rhodonite (MnO3Si), neutral manganese vacancy (VMn), Mn-rich limit by r²SCAN+U => formation energy 4.3 eV
Ni2V4O9 (space group Cc), neutral Ni vacancy, Ni-rich by r²SCAN+U => formation energy 0.6 eV
InNd6Si2 (space group No. 71), neutral indium vacancy (VIn), In-rich limit by r²SCAN => formation energy 2.4 eV
Gd3N3Ni2Si2 (space group No. 139), neutral nitrogen vacancy (VN), N-rich limit by r²SCAN => formation energy 3.0 eV
K2Ag2Zn15 (space group R-3m), neutral Zn vacancy, Zn-rich by r²SCAN => formation energy 0.5 eV
MgIn2S4 (space group P4122), neutral In vacancy, In-rich by r²SCAN+rVV10 => formation energy 5.0 eV
AgGaMgSe3 (space group No. 8), neutral silver vacancy (VAg), Ag-rich limit by r²SCAN+rVV10 => formation energy 0.6 eV
ZnSiAsP (space group I212121), neutral Zn vacancy, Zn-rich by r²SCAN => formation energy 3.0 eV